{"compound": "germanium in silicon (001) strained by +1% and exposed to antimony at Δμ = −0.2 eV", "method": "r²SCAN", "Δμ at which the surface clears [eV]": -1.10, "distance from a phase boundary [eV]": 0.89, "ΔE_seg [eV]": -0.0493}